DFT results

- Al(111) (clean surface), ordered monolayer of the thiol C2H6S (R-SH → RS* + ½ H2, R = ethyl), 4.15 molecules per nm², 2 per cell: rev-vdW-DF2 (remark: this kind of calculation missed its lab check) monolayer height, measured from the uncoated surface's highest atom to the molecules' highest atom with H omitted 4.3 angstrom
- pristine (100) face of TiN, ordered monolayer of the alkyne C8H6 (R-C≡CH → RCC* + ½ H2, R = phenyl), 4.48 molecules per nm², 2 per cell: rev-vdW-DF2 (remark: this kind of calculation missed its lab check) monolayer height, measured from the uncoated surface's highest atom to the molecules' highest atom with H omitted 6.9 angstrom
- clean rutile SnO₂ (110) surface, ordered monolayer of the phosphonic acid C6H2F5O3P (R-PO(OH)2 → RPO3H* + H*, R = pentafluorophenyl, H* on a surface anion), 3.11 molecules per nm², 2 per cell: rev-vdW-DF2 (remark: this kind of calculation missed its lab check; sensitive to the slab's thickness; protons moved, so the layer isn't quite the equation's product) monolayer height, measured from the uncoated surface's highest atom to the molecules' highest atom with H omitted 6.4 angstrom
- bare monoclinic WO3(001), ordered monolayer of the thiol C6HF5S (R-SH → RS* + H*, R = pentafluorophenyl, H* on a surface anion), 3.69 molecules per nm², 2 per cell: rev-vdW-DF2 (remark: this kind of calculation missed its lab check; protons moved, so the layer isn't quite the equation's product) monolayer height, measured from the uncoated surface's highest atom to the molecules' highest atom with H omitted 5.3 angstrom
- Re(0001) (clean surface), ordered monolayer of the phosphonic acid C6H7O3P (R-PO(OH)2 → RPO3H* + ½ H2, R = phenyl), 4.36 molecules per nm², 2 per cell: rev-vdW-DF2 (remark: this kind of calculation missed its lab check) monolayer height, measured from the uncoated surface's highest atom to the molecules' highest atom with H omitted 7.3 angstrom
- bare CoSi2(111), ending in a Si-Co-Si trilayer, ordered monolayer of the carboxylic acid C9H18O2 (R-COOH → RCOO* + ½ H2, R = octyl), 3.28 molecules per nm², 2 per cell: rev-vdW-DF2 (remark: this kind of calculation missed its lab check) monolayer height, measured from the uncoated surface's highest atom to the molecules' highest atom with H omitted 8.4 angstrom
- Ta(110) (clean surface), ordered monolayer of the carboxylic acid C3H6O2 (R-COOH → RCOO* + ½ H2, R = ethyl), 4.35 molecules per nm², 1 per cell: rev-vdW-DF2 (remark: this kind of calculation missed its lab check; a carboxylate has bent over, and binds through its carbon too) monolayer height, measured from the uncoated surface's highest atom to the molecules' highest atom with H omitted 3.7 angstrom
- pristine (101̄0) face of AlN, ordered monolayer of the sulfonic acid C8H18O3S (R-SO3H → RSO3* + H*, R = octyl, H* on a surface anion), 3.24 molecules per nm², 1 per cell: rev-vdW-DF2 (remark: this kind of calculation missed its lab check) monolayer height, measured from the uncoated surface's highest atom to the molecules' highest atom with H omitted 9.2 angstrom
- Pt(111) (clean surface), ordered monolayer of the amine C8H19N (R-NH2 → RNH2*, R = octyl), 5 molecules per nm², 1 per cell: rev-vdW-DF2 (remark: this kind of calculation missed its lab check) monolayer height, measured from the uncoated surface's highest atom to the molecules' highest atom with H omitted 11.0 angstrom
- bare (1̄11)-oriented monoclinic HfO₂ surface, ordered monolayer of the carboxylic acid C7HF5O2 (R-COOH → RCOO* + H*, R = pentafluorophenyl, H* on a surface anion), 3.44 molecules per nm², 3 per cell: rev-vdW-DF2 (remark: this kind of calculation missed its lab check) monolayer height, measured from the uncoated surface's highest atom to the molecules' highest atom with H omitted 7.1 angstrom
- bare wurtzite ZnO(101̄0), ordered monolayer of the alcohol C8H18O (R-OH → RO* + H*, R = octyl, H* on a surface anion), 3.98 molecules per nm², 2 per cell: rev-vdW-DF2 (remark: this kind of calculation missed its lab check; protons moved, so the layer isn't quite the equation's product) monolayer height, measured from the uncoated surface's highest atom to the molecules' highest atom with H omitted 8.4 angstrom
- pristine (110) face of NiAl, ordered monolayer of the carboxylic acid C13H23F3O2 (R-COOH → RCOO* + ½ H2, R = 12,12,12-trifluorododecyl), 2.89 molecules per nm², 1 per cell: rev-vdW-DF2 (remark: this kind of calculation missed its lab check) monolayer height, measured from the uncoated surface's highest atom to the molecules' highest atom with H omitted 12.3 angstrom
- pristine (101̄0) face of GaN, ordered monolayer of the thiol C2H6S (R-SH → RS* + H*, R = ethyl, H* on a surface anion), 3.04 molecules per nm², 1 per cell: rev-vdW-DF2 (remark: this kind of calculation missed its lab check) monolayer height, measured from the uncoated surface's highest atom to the molecules' highest atom with H omitted 2.9 angstrom
- clean rutile GeO₂ (110) surface, ordered monolayer of the thiol C6H6S (R-SH → RS* + H*, R = phenyl, H* on a surface anion), 2.8 molecules per nm², 1 per cell: rev-vdW-DF2 (remark: this kind of calculation missed its lab check; sensitive to the slab's thickness) monolayer height, measured from the uncoated surface's highest atom to the molecules' highest atom with H omitted 3.8 angstrom
- clean β-Mo₂N (001) surface, ordered monolayer of the phosphonic acid C8H19O3P (R-PO(OH)2 → RPO3H* + ½ H2, R = octyl), 3.69 molecules per nm², 2 per cell: rev-vdW-DF2 (remark: this kind of calculation missed its lab check; r2SCAN+rVV10's magnetism here may be an artefact; protons moved, so the layer isn't quite the equation's product) monolayer height, measured from the uncoated surface's highest atom to the molecules' highest atom with H omitted 10.0 angstrom
- pristine (110) face of RuAl, ordered monolayer of the phosphonic acid C4H11O3P (R-PO(OH)2 → RPO3* + H2, R = butyl), 3.19 molecules per nm², 2 per cell: rev-vdW-DF2 (remark: this kind of calculation missed its lab check; r2SCAN+rVV10's magnetism here may be an artefact; the molecules pull a cation off the surface, and may etch it) monolayer height, measured from the uncoated surface's highest atom to the molecules' highest atom with H omitted 7.2 angstrom